Simulation summary

* diffusion of the Si self-interstitial along the coincidence interface of tetragonal MoSi2(110) with two sheets of graphene, matched at 4:13 surface cells, rotated by 13.9°, graphene strained by 2.1% and 1.8%: r2SCAN+rVV10 (remark: the same calculation in r2SCAN missed its lab check; an idealized interface) migration barrier in the easiest direction minus the bulk's, plus the segregation energy -3.47 eV